Simulation summary

| Crystal | Space group | Functional | Total magnetic moment per atom [μB/atom] |
|---|---|---|---|
| NbAgS₂ | R-3m | r2SCAN+rVV10 | 0.00 |
| ICl₂F | P6₁22 | rev-vdW-DF2 | 0.00 |
| Ag₃SbTe₄ | I-42m | r2SCAN | 0.00 |
| Mg₄Ba | I4/mmm | r2SCAN | 0.00 |